Formula & Space group & Case & Theory & Remark & Result \\
\hline
gaseous OsCl & - & name: osmium monochloride & ωB97M-V//ωB97X-D3(BJ) & - & weight of Os-centered 6s orbitals in the vertical-ionization hole orbital 56 %; weight of Os-centered 5d orbitals in the vertical-ionization hole orbital 43 %; RMS radius of the vertically ionized orbital 1.5 Å \\
clean (010)-oriented NiSi surface (Pnma convention, b shorter than a and c) & - & surface Ni atom (bonded to 4 Si, and to 2 C of the adsorbate; 0.2 Å above the adsorbate-free surface's top heavy atom) beside reacted MgCp2 (split into C5H5Mg (on Ni) and C5H5 (on Ni and Si)), coverage 0.89 per nm² & RPBE ΔSCF on r2SCAN+rVV10 geometries & its lab check passed, but had no case like this; the thin slab distorts; the surface is metastable, as it has a lower form; other products may be lower & Ni 2p3/2 binding energy shift relative to the substrate peak -0.61 eV \\
germanium (Ge) & - & Cl at an interstitial site, with the pure elements as reservoirs & r2SCAN with HSE06 band edges & an unsure finite-size correction; a lower state may be missing; not checked against measurements & formation energy ΔEf with the Fermi level at the center of the bandgap 1.90 eV; energetically most favorable charge state, Fermi level halfway between VBM and CBM 1 e \\
gaseous GeOI & - & name: iodooxogermanium & CCSD(T)//ωB97X-D3(BJ) & not checked against measurements; probably a little low, as the bonds to iodine come out too short & electron affinity (vertical) 3.08 eV; anion vertical detachment energy 3.72 eV \\
freestanding (111)-oriented HfO2 thin film 5 cation layers thick, cut from the ferroelectric orthorhombic Pca2_1 phase & - & polar axis c, with 1 × (F⁻ added on the positive face and O replaced by F on the negative face) per 45 Å² cell & r2SCAN+rVV10 & not checked against measurements & mean M–(μ_4-O) bond distance on the face with positive bound charge 2.17 Å; average Bader charge of O_4c on the P+ surface -1.35 e \\
stack of HfO2 (monoclinic, (010) orientation) between TiN(001) electrodes with its oxygen content raised by 3.7 atoms/nm² & - & mean line of the regular Hf atoms 3 to 5.5 Å from the metal in the monoclinic HfO2(010) in a stack & PBEsol on r2SCAN geometries & one small model of the interface; the frozen core made Hf's shifts 21% too large in test molecules & site-to-site standard deviation of the initial-state Hf 4f binding energy shift 0.25 eV \\
diplatinum silicide (Pt2Si) & I4/mmm & missing Pt atom & r²SCAN & not checked against measurements & saddle-point volume minus initial-state volume for a basal-plane jump 3.3 Å3; in-plane attempt frequency ν* (Vineyard), basal plane 4.6 THz; magnitude of the imaginary frequency at the saddle point for basal-plane migration 1.7 THz \\
one Cr atom on free-standing monolayer 1H-WSe2 with a vacancy of one W and three of its Se neighbours (cut from the upper face) & - & at the transition state for passing through & r2SCAN+rVV10 & - & out-of-plane position relative to the sheet center plane -0.28 Å; net Bader charge of Cr 0.86 e; m_Hirshfeld(Cr) 3.17 μ_B; total spin moment of the cell 2 μ_B; nearest-neighbor Cr–Se distance 2.41 Å; nearest-neighbor Cr–W distance 2.95 Å \\
N in place of O at the 180° domain wall on (100) in polar orthorhombic (Pca21) HfO2 & - & with the tetragonal pattern kept and the polar layers in register, charge -1, defect at (0.25, 0.25, 0.25) of the non-polar parent's cell, 4-fold O site, one defect per 51 Å² of wall & PBEsol on r2SCAN+rVV10 geometries & not checked against measurements; uncorrected for its images' field, which can attract the wall & unsigned energy difference of the defect between the two domains 0.006 eV \\
beta-gallia & C2/m & oxygen divacancy, on the O site with 3 Ga neighbours at a mean 1.87 Å and the O site with 3 Ga neighbours at a mean 1.87 Å, net spin 1 μB at charge +1 and 0 μB at charge 0, in a metastable form at charge +1 & DD-r2SCAN + one-dimensional multiphonon theory with HSE06 coupling & one charge is never the lowest (negative U); other routes probably dominate; such values missed their lab check badly, and real capture can be far faster & electron-capture cross section of the +1 charge state at 300 K, direct multiphonon process 1.1e-16 cm² \\
oxygen vacancy with incorporated hydrogen near the interface between amorphous Al2O3 and the amorphous SiO2 beneath it & - & 1.2 Å into the amorphous Al2O3 from interface 1 & TASK & one site in one model; one charge is only metastable; the glass itself may hold the carrier; the passivant doesn't stay bonded at the defect; its depth differs with its charge; the same calculation in HSE06 missed its lab check & Fermi level above the amorphous Al2O3 VBM at which charge states +2 and +1 have equal formation energy -0.46 eV \\
polar Pca2₁ phase of HfO2 with 12.5 cat.% Lu and 12.5 cat.% Nb & - & stress-free, one quasi-random Hf24Lu4Nb4O64 cell & HSE06 & not checked against measurements & a 5.258 Å; unit-cell parameter b 5.040 Å; unit-cell parameter c 5.073 Å \\